Within LDA (VASP, on a learned potential's structure, mesh ang: 32), a Σ11(113) iridium grain boundary with oxygen segregated to interstices 1 and 2 is found to have a segregation energy per defect of -1.95 eV.

Within HSE06 (our DFT code, on a learned potential's structure, coarse mesh), the S-doped Ru (11-23) GB (interstitial site 2) is found to have a segregation energy per defect of -2.58 eV.

the O-decorated Ru (10-13) grain boundary (interstitial sites 1 and 2 occupied) was studied in PET-MAD (a learned potential), where its segregation energy per defect equals -0.54 eV and its excess volume equals 0.597 Å.

Within RPA (VASP), O* on strained Co(0001) (ε = +2%) is found to have a O adsorption energy from 1/2 to 1 ML of -0.8 eV.

Within LDA (CP2K, on a learned potential's structure, mesh ang: 28, transmission mesh ang: 130), a Σ3(111) grain boundary in Mo with S at interstitial site 1 is found to have a specific resistance of 1.065 fΩ m².

the Al dopant occupying Si site 3 in plane 1 of an amorphous Ti₀.₅₀Si₀.₅₀ contact to Si (4 Ti and 2 Si nearest neighbors, sample 6) was studied in HSE06 (VASP, unrelaxed), where its segregation energy from the bulk equals -1.04 eV and its shift of the electron barrier equals 0.170 eV.

Within the mean of r2SCAN and BEEF-vdW, O/Ti(0001) after exposure to 37 L of O₂ at 400 K (remark: a bulk oxide is more stable) is found to have an adsorption energy of the last O atoms of -4.48 eV and a mean O adsorption energy of -5.58 eV.

Within r2SCAN (VASP, spin orbit: False), O* on +2%-strained Ir_ML/Ru/Ir(111) is found to have a O adsorption energy at 1/4 ML of -1.41 eV and a upright O vibration at 1/4 ML of 462 cm⁻¹.

oxygen on a monolayer of Ag on Au on Ag(111) at -4% strain was studied in the mean of r2SCAN and BEEF-vdW, where its O adsorption energy at 1/4 ML equals -0.29 eV, its change in work function at 1/4 ML equals 1.57 eV and its energy of swapping the top two layers under oxygen equals 0.15 eV/atom.

Within the mean of r2SCAN and BEEF-vdW, O* on +1%-strained Os_ML/Ru/Os(0001) is found to have a O adsorption energy at 1/4 ML of -2.72 eV, a O adsorption energy from 1/4 to 1/2 ML of -2.19 eV, a O adsorption energy from 1/2 to 1 ML of -1.59 eV, a change in work function at 1/4 ML of -0.02 eV, a upright O vibration at 1/4 ML of 486 cm⁻¹ and an energy of swapping the top two layers under oxygen of -0.14 eV/atom.

O* on +4%-strained Ir_ML/Re/Ir(111) was studied in the mean of r2SCAN and BEEF-vdW, where its O adsorption energy at 1/4 ML equals -1.62 eV, its O adsorption energy from 1/4 to 1/2 ML equals -1.18 eV and its energy of swapping the top two layers under oxygen equals -0.29 eV/atom.

a-Ti₀.₅₀(Si,Ge)0.50/Si₀.₅Ge₀.₅ interface model 9 with Sb_Ge in plane 5 (site 3, first shell of 3 Ge and 1 Si) was studied in HSE06 + SOC, where its segregation energy from the bulk equals -0.28 eV and its shift of the electron barrier equals -0.960 eV.

Within BEEF-vdW (VASP), oxygen on Nb(110), after 30 L of O2 at 400 K is found to have an adsorption energy of the last O atoms of -3.38 eV and a mean O adsorption energy of -4.12 eV.

a-Ti₀.₅₀(Si,Ge)0.50/Si₀.₅Ge₀.₅ interface model 4 with Ga_Ge in plane 5 (site 3, first shell of 1 Ge and 3 Si) was studied in HSE06 + SOC, where its segregation energy from the bulk equals -0.48 eV and its shift of the electron barrier equals 0.770 eV.

Within r2SCAN (our DFT code, on VASP's structure, k points: 4, spin orbit: False), P_Si at the a-Pt₀.₅₀Si₀.₅₀/Si contact (plane 3, site 1, 4 Si neighbours, sample 3) is found to have a segregation energy from the bulk of -0.94 eV and a shift of the electron barrier of -0.614 eV.

silicon contacted by amorphous Ti₀.₅₀Si₀.₅₀ (wide sample 7) with B in place of Si at site 8 of plane 4 (4 neighboring Si atoms) was studied in r2SCAN, where its volume added by the dopant equals -12.4 Å³, its energy left once the dopant is taken out equals 0.0012 eV and its volume change left once the dopant is taken out, in size equals 0.32 Å³.